DFT results

Q: What does r2SCAN on HSE06 geometries give for O on C's site next to Si on C's site in 4H-SiC (P63mc) (4H polytype, charge +1, spin 1/2, on the hexagonal site of C and the quasi-cubic site of C, about Cs symmetry, nucleus: Si with 4 C at 1.88 to 1.89 Å, 2.94 Å from the atom with the most spin) (remark: this charge is never the stable one; the isotropic part lacks core polarization)?
A: The ²⁹Si isotropic hyperfine coupling constant is -28.9 MHz and the anisotropic part b of the silicon-29 hyperfine interaction (where A∥ = a + 2b) is -2.45 MHz.

Task: estimate the DD-PBE0 on HSE06 geometries result for Bi on Si's site next to S on Si's site in diamond cubic Si (Fd-3m) (charge 0, spin 1/2, about Cs symmetry, nucleus: Si with 1 S at 2.30 Å and 3 Si at 2.33 to 2.36 Å, 4.0 Å from the atom with the most spin) (remark: probably depends on the cell's size; the isotropic part lacks core polarization).
Answer: ²⁹Si isotropic hyperfine coupling constant -14.7 MHz and anisotropic part b of the silicon-29 hyperfine interaction (where A∥ = a + 2b) -7.91 MHz

Q: What does r2SCAN on HSE06 geometries give for the nitrogen-boron pair (NO–BSi) in orthorhombic Si₂N₂O (Cmc2₁, orthorhombic) (charge 0, spin 1, about C1 symmetry, nucleus: Si with 4 N at 1.70 to 1.80 Å, 1.8 Å from the atom with the most spin) (remark: the isotropic part lacks core polarization)?
A: The ²⁹Si isotropic hyperfine coupling constant is 23.3 MHz and the anisotropic part b of the silicon-29 hyperfine interaction (where A∥ = a + 2b) is -0.34 MHz.

Task: estimate the PBEsol on HSE06 geometries result for mercury replacing silicon (HgSi) in β-Si₃N₄ (P6₃/m, hexagonal) (charge -1, spin 1/2, about Cs symmetry, nucleus: Si with 4 N at 1.69 to 1.73 Å, 1.69 Å from the atom with the most spin) (remark: the isotropic part lacks core polarization).
Answer: ²⁹Si isotropic hyperfine coupling constant 5.58 MHz and anisotropic part b of the silicon-29 hyperfine interaction (where A∥ = a + 2b) -1.84 MHz

Task: estimate the HSE06 hybrid DFT result for tungsten at an interstitial site (Wᵢ) in zinc-blende SiGe (an ordered alloy, charge +1, spin 1/2, about C3v symmetry, nucleus: Si with 4 Ge at 2.40 to 2.41 Å, 6.04 Å from the atom with the most spin, mean of 3 alike) (remark: sensitive to the k-mesh; the isotropic part lacks core polarization).
Answer: ²⁹Si isotropic hyperfine coupling constant -6.05 MHz and anisotropic part b of the silicon-29 hyperfine interaction (where A∥ = a + 2b) -1.04 MHz

Q: What does HSE06 hybrid DFT give for Zr on Si's site next to interstitial Cu in α-quartz SiO2 (P3221) (charge +2, spin 1/2, about C1 symmetry, nucleus: Si with 4 O at 1.59 to 1.66 Å, 2.82 Å from the atom with the most spin) (remark: the isotropic part lacks core polarization)?
A: The ²⁹Si isotropic hyperfine coupling constant is 2.66 MHz and the anisotropic part b of the silicon-29 hyperfine interaction (where A∥ = a + 2b) is -0.49 MHz.

Q: What does DD-PBE0 on HSE06 geometries give for bismuth replacing hafnium (BiHf) in zircon-type HfSiO₄ (charge 0, spin 1/2, about D2d symmetry, nucleus: Si with 4 O at 1.62 to 1.63 Å, 3.03 Å from the atom with the most spin, mean of 2 alike) (remark: the isotropic part lacks core polarization)?
A: The ²⁹Si isotropic hyperfine coupling constant is 5.35 MHz and the anisotropic part b of the silicon-29 hyperfine interaction (where A∥ = a + 2b) is -0.55 MHz.